Simulation summary

revPBE gives Mn$_2$ZrTiO$_6$ (R3) (+1.5% biaxial strain in the (0001) plane) (remark: doubtful: it includes the strain energy of another functional's geometry) an E(ε) − E(0) of -15.50 meV per atom.
PET-OMat-S (machine-learned potential) predicts that W$_4$Mo$_3$ (C2/m) (+1.5% uniaxial strain along [001]) has an E(ε) − E(0) of 3.782 meV per atom and a uniaxial normal stress (compression negative) of 5.000 GPa.
Stillinger-Weber (force field) predicts that zinc(II) sulfide (ZnS) (P6$_3$mc) (+1.6% biaxial strain in the (11-20) plane, other dimensions held) has an E(ε) − E(0) of 4.851 meV per atom and an average of the two in-plane principal stresses (tension taken as positive) of 2.353 GPa.
r²SCAN+rVV10 predicts that PZT 50/50 (Pb$_2$ZrTiO$_6$) (P4mm) (-2.4% biaxial strain in the (001) plane) has an E(ε) − E(0) of 8.090 meV per atom and an average of the two in-plane principal stresses (tension taken as positive) of -3.643 GPa.
rev-vdW-DF2 gives an atomically thin sheet of NaSbSeTe (-1.2% uniaxial strain along a shortest lattice vector) an E(ε) − E(0) of 0.781 meV per atom and a uniaxial membrane stress (negative in compression) of -0.801 N/m.
PET-OMAD-S+D3(BJ) (machine-learned potential) predicts that Ba$_2$ZrPbO$_6$ (P4/mmm) (+3% biaxial strain in the (001) plane) has an E(ε) − E(0) of 23.47 meV per atom and an average of the two in-plane principal stresses (tension taken as positive) of 7.913 GPa.
DFT (LDA) predicts that anhydrite (calcium sulphate) (Cmcm) (-4.5% biaxial strain in the (010) plane, other dimensions held) has an E(ε) − E(0) of 33.54 meV per atom and an average of the two in-plane principal stresses (tension taken as positive) of -11.12 GPa.
PET-OMAD-S (machine-learned potential) gives In$_6$P$_5$As (C222) (+1% biaxial strain in the (001) plane) an E(ε) − E(0) of 1.305 meV per atom and an average of the two in-plane principal stresses (tension taken as positive) of 0.813 GPa.
MACE-MPA-0 (machine-learned potential) predicts that ScTaV$_2$Re$_2$ (Imm2) (+3.38% shear strain between [001] and [010]) has an E(ε) − E(0) of 4.018 meV per atom and a shear stress of 2.326 GPa.
SevenNet-l3i5 (machine-learned potential) predicts that a sheet of Fe2SbPSe6 (+6% biaxial strain in its plane) has an E(ε) − E(0) of 30.73 meV per atom and a mean in-plane stress (σ$_{xx}$ + σ$_{yy}$)/2 (negative in compression) of 2.219 N/m.
PET-OMat-S (machine-learned potential) gives Pb$_2$WMoO$_8$ (I$\bar{4}$) (+1.5% biaxial strain in the (100) plane) an E(ε) − E(0) of 1.609 meV per atom and an average of the two in-plane principal stresses (tension taken as positive) of 1.058 GPa.
PET-OMat-S+D3(BJ) (machine-learned potential) gives Rb$_2$SnO$_2$ (P2$_1$2$_1$2$_1$) (-1.5% biaxial strain in the (001) plane) an E(ε) − E(0) of 2.013 meV per atom and an average of the two in-plane principal stresses (tension taken as positive) of -0.912 GPa.
DFT-PBEsol predicts that LiLaSb2 (P4/nmm) (-2.25% biaxial strain in the (001) plane) has an E(ε) − E(0) of 8.334 meV per atom and an average of the two in-plane principal stresses (tension taken as positive) of -2.644 GPa.
DFT-PBE gives Y$_2$GeSiO$_7$ (Cm) (+0.75% biaxial strain in the (010) plane) an E(ε) − E(0) of 0.895 meV per atom and an average of the two in-plane principal stresses (tension taken as positive) of 1.544 GPa.
DFT-PBEsol predicts that Sc$_2$GaAlO$_6$ (P$\bar{6}$m2) (+1.5% biaxial strain in the (10-10) plane, other dimensions held) has an E(ε) − E(0) of 6.024 meV per atom and an average of the two in-plane principal stresses (tension taken as positive) of 6.293 GPa.
PET-OMat-S (machine-learned potential) predicts that In$_2$AlSb$_3$ (I$\bar{4}$m2) (+1% biaxial strain in the (001) plane, other dimensions held) has an E(ε) − E(0) of 1.842 meV per atom and an average of the two in-plane principal stresses (tension taken as positive) of 0.850 GPa.